{"compound": "α-cristobalite SiO2 cut along the (101) plane and hydroxylated to 4.9 Q³ Si–OH groups per nm²", "system": "etch step (*O)SiF(CH3)2 + H2O(g) → *OH + SiF(CH3)2(OH)(g) (H2O breaking the last Si-O back bond), 1.63 nm² cell", "method": "r²SCAN+rVV10", "Si-O distance at the transition state (a bond that the reaction forms) [Å]": 1.82, "O-H distance at the transition state (a bond that the reaction forms) [Å]": 1.41, "oxygen–hydrogen separation in the transition state for the bond that breaks [Å]": 1.06, "silicon–oxygen separation in the transition state for the bond that breaks [Å]": 2.07, "ν_imag(TS) (lower bound) [cm-1]": 281}
{"compound": "amorphous Si2N2O surface bearing 1.7 NH2 groups, 3.4 OH groups and 3.4 NH groups per square nanometer", "system": "etch step (*NH)2(*O)SiF + H2O(g) → (*NH)2SiF(OH) + *OH (H2O breaking the Si-O back bond), at the Si that starts bonded to F at 1.59, O at 1.64, N at 1.69 and N at 1.71 Å, whose 1.64 Å bond breaks, 1.18 nm² cell", "method": "r²SCAN+rVV10", "remark": "one patch of a glass that a learned potential made; one site of one small amorphous model; the surface is metastable, as it has a lower form", "Si-O distance at the transition state (a bond that the reaction forms) [Å]": 1.85, "O-H distance at the transition state (a bond that the reaction forms) [Å]": 1.17, "oxygen–hydrogen separation in the transition state for the bond that breaks [Å]": 1.26, "silicon–oxygen separation in the transition state for the bond that breaks [Å]": 1.98, "ν_imag(TS) (lower bound) [cm-1]": 867}